First-principles data

At the transition-state theory on optB88-vdW//r2SCAN+rVV10 (no better than guessing on published processes) level, the initial uptake of (cyclopentadienyl)tris(dimethylamido)hafnium after the inhibitor N,N-dimethylaniline (100 Pa; a layer with a one-molecule gap in each cell wherever it stays) on bare W(110) versus amorphous SiO2 with 4.1 OH per nm² (precursor at 10 Pa) (remark: r2SCAN+rVV10 missed its lab check on sticking probabilities; first steps on ideal surfaces, not a film's selectivity; one patch of a glass that a learned potential made; the slab has a lower form; this approach missed its lab check on selectivity) shows a log10 of the uptake rate on W(110) over that on SiO2 (150 °C) of 0.0, a log10 of the uptake rate on W(110) over that on SiO2 (250 °C) of 0.0 and a log10 of the uptake rate on W(110) over that on SiO2 (350 °C) of -0.1.